{"formula": "K₅Ga₂O₅(NO₃)", "sg": "P6̄2c", "xc": "HSE06", "calculated Eg (direct) [eV]": 2.82, "calculated band gap with SOC [eV]": 2.77}
{"formula": "hexagonal FeInO₃", "sg": "P6₃/mmc", "xc": "r2SCAN+U", "calculated Eg (direct) [eV]": 2.06}
{"formula": "Ba₃YInSb₄", "sg": "Pnma", "xc": "HSE06", "calculated Eg (direct) [eV]": 0.68, "ρ_calc [g/cc]": 5.34}
{"formula": "VBN₂", "sg": "R3m", "xc": "HSE06", "calculated Eg (direct) [eV]": 1.88}
{"formula": "Cs6MgGe8", "sg": "Pnnm", "xc": "HSE06", "calculated Eg (direct) [eV]": 1.76, "calculated band gap with SOC [eV]": 1.73, "ρ_calc [g/cc]": 3.86, "signed distance to the hull of all other phases (positive above) [meV atom⁻¹]": 34}
{"formula": "FeScO3", "sg": "P63cm", "xc": "r2SCAN+U", "calculated Eg (direct) [eV]": 1.99}
{"formula": "TiSe₃", "sg": "P2₁/m", "xc": "r2SCAN+rVV10", "calculated Eg (direct) [eV]": 0.24}
{"formula": "ZrNO₄", "sg": "P1̄", "xc": "r2SCAN+rVV10", "calculated Eg (direct) [eV]": 2.89}
{"formula": "ScF3", "sg": "Pnna", "xc": "HSE06", "calculated Eg (direct) [eV]": 8.97}
{"formula": "CuAl₃O₆", "sg": "Pna2₁", "xc": "r2SCAN", "calculated Eg (direct) [eV]": 0.86}
{"formula": "defect chalcopyrite ZnGa₂Se₄", "xc": "HSE06", "calculated Eg (direct) [eV]": 2.57, "lab value": "band gap = 2.2 eV (defect chalcopyrite, 298 K, approximate)"}
{"formula": "Cr₂ZrGeS₆", "sg": "Fdd2", "xc": "HSE06", "calculated Eg (direct) [eV]": 1.38}
{"formula": "GaSnTaO6", "sg": "P-1", "xc": "r2SCAN+rVV10", "calculated Eg (direct) [eV]": 3.90}
{"formula": "Li2MgCdHfO5", "sg": "Cm", "xc": "HSE06", "calculated Eg (direct) [eV]": 4.95, "calculated band gap with SOC [eV]": 4.94}
{"formula": "TlBaF₅", "sg": "P2₁2₁2₁", "xc": "HSE06", "calculated Eg (direct) [eV]": 4.39}
{"formula": "LaMoN₃", "sg": "C2/c", "xc": "HSE06", "calculated Eg (direct) [eV]": 3.11}